Simulation summary

## isolated Ni adatom on single-layer MoTe2
r2SCAN+rVV10 results
remark: the adatom is metastable, as it's lower once it enters or rearranges the surface
nearest-neighbour distance to Te at the preferred adsorption site: 2.36 Å
height above the topmost atom of the clean surface at the most stable adsorption site: 0.94 Å
q_Bader at the most stable adsorption site: -0.02 e
magnitude of the Hirshfeld atomic spin population N↑ − N↓ of the adatom at the minimum-energy site: 0.00 μB